Task: estimate the DFT-PBE result for Ta substituting for Hf (site 1 of 2) in D024 HfPd3 [P63/mmc] (8.33% Ta).
Answer: average DOS within approximately ±0.4 eV of the Fermi level 0.186 states/eV per atom

Q: What does rVV10 give for AsGa₂I [Cm, No. 8]?
A: The average DOS within approximately ±0.4 eV of the Fermi level is 0.188 states/eV per atom.

Q: What does optB88-vdW give for a neutral N vacancy (next to 6 Zr) in TiZr2N3 [P-3m1] (24-atom cell)?
A: The average DOS within approximately ±0.4 eV of the Fermi level is 0.412 states/eV per atom.

Task: estimate the DFT-PBEsol result for an Au-for-Cu substitution (Au_Cu) in Al₃Cu₂ [P-3m1, No. 164] (1-in-12 replacement).
Answer: average DOS within approximately ±0.4 eV of the Fermi level 0.266 states/eV per atom

Q: What does DFT (r2SCAN) give for a Cl-for-N substitution (Cl_N) (site 1 of 3) in CN₃Zr₄ [P2/m, No. 10] (1-in-12 replacement)?
A: The average DOS within approximately ±0.4 eV of the Fermi level is 0.232 states/eV per atom.

Q: What does vdW-DF-cx give for neutral F in an interstitial position (Fᵢ) in 1T-platinum diselenide (supercell size: 27 atoms)?
A: The average DOS within approximately ±0.4 eV of the Fermi level is 0.240 states/eV per atom.

Q: What does DFT-PBE give for a neutral Hf-site vacancy (V_Hf) (next to 6 C) in CHf₂N [R-3m, No. 166] (supercell size: 32 atoms)?
A: The average DOS within approximately ±0.4 eV of the Fermi level is 0.181 states/eV per atom.

Task: estimate the vdW-DF result for a Ga-for-Si substitution (Ga_Si) (site 3 of 4) in ordered Hf₀.₅Ti₀.₅Si₂ [Amm2, No. 38] (Ga doping level: 5%).
Answer: average DOS within approximately ±0.4 eV of the Fermi level 0.257 states/eV per atom

Task: estimate the BLYP result for Ba₂O₆RuTi [Fm-3m, No. 225].
Answer: average DOS within approximately ±0.4 eV of the Fermi level 0.311 states/eV per atom, spin polarisation in the vicinity of the Fermi level -46.57 % and largest atomic spin magnetic moment 1.235 μB

Q: What does DFT (LDA) give for Ag4Li3Zn [Im-3m]?
A: The average DOS within approximately ±0.4 eV of the Fermi level is 0.298 states/eV per atom.

Task: estimate the DFT-PBEsol result for a Sr-for-Ca substitution (Sr_Ca) in CaPtSi₃ [I4mm, No. 107] (1-in-5 replacement).
Answer: average DOS within approximately ±0.4 eV of the Fermi level 0.286 states/eV per atom

Q: What does DFT-PBEsol give for an As-for-Te substitution (As_Te) in a sheet of PtSe₃TeTi (As doping level: 25%)?
A: The average DOS within approximately ±0.4 eV of the Fermi level is 0.226 states/eV per atom.

Task: estimate the DFT-PBEsol result for P substituting for C in Ti2AlC MAX phase [P63/mmc] (1 in 8).
Answer: average DOS within approximately ±0.4 eV of the Fermi level 0.429 states/eV per atom

Task: estimate the GFN1-xTB (tight binding) result for NbS₂Se₂W [Cm, No. 8].
Answer: average DOS within approximately ±0.4 eV of the Fermi level 0.650 states/eV per atom

Q: What does DFT-PBE give for a neutral Cl interstitial in vacancy-ordered double perovskite Cs2MoCl6 [Fm-3m] (36-atom cell) (remark: doubtful)?
A: The average DOS within approximately ±0.4 eV of the Fermi level is 0.397 states/eV per atom and the spin polarisation in the vicinity of the Fermi level is 95.75 %.

Task: estimate the AM05 result for a neutral Ge vacancy (next to 3 C) in Ge3C [P63mc] (32-atom cell) (remark: doubtful).
Answer: average DOS within approximately ±0.4 eV of the Fermi level 0.196 states/eV per atom

Q: What does DFT-PBEsol give for Ac [Fm-3m]?
A: The average DOS within approximately ±0.4 eV of the Fermi level is 1.628 states/eV per atom.

Q: What does LAK give for V3AsP2 [Cmcm]?
A: The average DOS within approximately ±0.4 eV of the Fermi level is 0.613 states/eV per atom.

Q: What does r2SCAN+rVV10 give for a Co-for-Fe substitution (Co_Fe) in ilmenite FeO₃Ti [R-3, No. 148] (1-in-8 replacement)?
A: The average DOS within approximately ±0.4 eV of the Fermi level is 0.252 states/eV per atom, the spin polarisation in the vicinity of the Fermi level is -99.47 %, the net spin magnetisation per cell is 31 μB and the largest atomic spin magnetic moment is 3.524 μB.

Task: estimate the PW91 result for substitutional As (As_Ge) (site 1 of 2) in R8 germanium (1-in-32 replacement).
Answer: average DOS within approximately ±0.4 eV of the Fermi level 0.209 states/eV per atom

Task: estimate the DFT-PBE result for a Zn-for-Cu substitution (Zn_Cu) (site 2 of 2) in famatinite-type AsCu₃Se₄ (Zn doping level: 8.33%).
Answer: average DOS within approximately ±0.4 eV of the Fermi level 0.442 states/eV per atom

Task: estimate the DFT-PBE result for NbSi₄Ti [F222, No. 22].
Answer: average DOS within approximately ±0.4 eV of the Fermi level 0.279 states/eV per atom

Q: What does PBE+D3(BJ) give for a P-for-S substitution (P_S) (next to 3 W) in NbS₄W [P-6m2, No. 187] (P doping level: 25%)?
A: The average DOS within approximately ±0.4 eV of the Fermi level is 0.169 states/eV per atom.

Q: What does DFT-PBE give for CuSbTi [P6₃/mmc, No. 194]?
A: The average DOS within approximately ±0.4 eV of the Fermi level is 0.972 states/eV per atom.